First-principles data

Compound & Space group & measured & Theory & Density [g/cm3] \\
\hline
Ce$_{2}$CdO$_{2}$Se$_{2}$ & P4$_{2}$/nmc, No. 137 & - & r2SCAN meta-GGA & 6.40 \\
C$_{4}$H$_{6}$DyFO$_{6}$ & C2/m, No. 12 & - & r2SCAN+rVV10 & 3.27 \\
La$_{4}$FeZn$_{3}$ & P4/mmm, No. 123 & - & r2SCAN meta-GGA & 6.43 \\
cubic Laves phase PuNi2 & Fd-3m & density 13.1 g/cm³ (Cu2Mg type, X-ray) & r2SCAN meta-GGA & 13.5 \\